Simulation summary

K2SiSb2 (space group Ibam)
functional: r2SCAN+rVV10
remark: without LO-TO splitting
maximum zone-center phonon frequency (no LO-TO splitting): 366 cm⁻¹

BaFSbZn (space group P4/nmm)
functional: r2SCAN+rVV10
remark: only rough, in a semimetal
principal plasma energy ratio ħω_p,mid/ħω_p,max: 1

In<sub>2</sub>SSe (space group C2/c)
functional: r2SCAN+rVV10
conduction-band density of states effective mass: 0.51 m0
electron effective mass in the lightest direction: 0.14 m0
maximum directional electron effective mass: 0.93 m0
CB to CB+1 separation ΔE at the CBM k-point: 0.59 eV
DOS effective mass m<sub>d</sub>* for holes: 1.11 m0
effective hole mass m<sub>h</sub>* along the direction of smallest mass: 0.23 m0

FeGeS (space group P2<sub>1</sub>/c)
functional: DFT-r2SCAN
atomic volume: 14.0 A^3/atom

F<sub>2</sub>KNbO<sub>2</sub> (space group Cmc2<sub>1</sub>)
functional: r2SCAN+rVV10
volumetric mass density: 3.63 g/cm3
E<sub>coh</sub>: 5.62 eV atom⁻¹

tungsten(VI) oxide (space group Cmcm)
functional: r2SCAN+D4
average electron effective mass: 0.33 m0
experiment: WO3 (P21/c): electron mass 0.9 m_e (298 K, approximate value)

B1 magnesium sulfide
functional: r2SCAN+rVV10, averaged at 300 K
average hole effective mass: 1.00 m0

BaSbO2I (space group Cmcm)
functional: r2SCAN+rVV10
ΔE<sub>f</sub>: -2.11 eV atom⁻¹

Sc2Cr3O12 (space group P213)
functional: DFT-r2SCAN
electronic part of the relative permittivity (ε<sub>el</sub>): 3.46
wavenumber of the softest optical phonon: 51 cm⁻¹
highest Γ-point phonon frequency including LO–TO splitting: 1055 cm⁻¹
greatest of the three principal refractive indices: 1.86
largest principal Born effective charge of Sc: 6.94 e

Cd<sub>5</sub>Cl<sub>2</sub>Te<sub>4</sub> (space group C2/c)
functional: G0W0 with spin-orbit coupling
calculated energy band gap: 1.90 eV

In<sub>2</sub>LiMg (space group P4/mmm)
functional: DFT-r2SCAN
volumetric mass density: 5.06 g/cm3
formation energy with respect to competing phases: 17 meV/atom
E<sub>coh</sub>: 2.26 eV atom⁻¹
total density of states (TDOS) at E<sub>F</sub>: 0.31 per eV per atom

iron tetraphosphide (space group C222<sub>1</sub>)
functional: DFT-r2SCAN
conduction-band density of states effective mass: 1.262 m0
electron effective mass in the lightest direction: 0.45 m0
maximum directional electron effective mass: 1.30 m0
CB to CB+1 separation ΔE at the CBM k-point: 0.12 eV
DOS effective mass m<sub>d</sub>* for holes: 1.821 m0
effective hole mass m<sub>h</sub>* along the direction of smallest mass: 0.732 m0